DFT results

Compound	Symmetry	Theory	Lowest optical phonon at the zone centre (negative if imaginary) [cm⁻¹]
Ge2Si2TaTi	F222	PET-OMat-S (machine-learned potential)	111.4